Computed values

Within LAK on r²SCAN geometries, an O atom (neighbours Ga at 1.79 Å (which has 4 O), Ga at 1.80 Å (3 O); 2.81 Å from the defect) at an O vacancy holding one H (charge -1; as H on metal; the missing O was bonded to 2 In, 1 Ga and 1 Zn; nearest metals Ga at 1.7 Å, Zn at 2.6 Å, In at 2.6 Å, In at 3.0 Å and Zn at 3.4 Å) in amorphous InGaZnO4 of low density (4.75 g/cm³) (remark: such values missed their lab check; a learned potential made the glass; it may ionize in a larger cell; metals trap two of the electrons, and in HSE06 such forms are almost never as stable as charge +1; includes a lasting rearrangement of the glass) is found to have a C_Q (e²qQ/h) of ¹⁷O of -6.06 MHz and a quadrupole asymmetry parameter η of 0.61.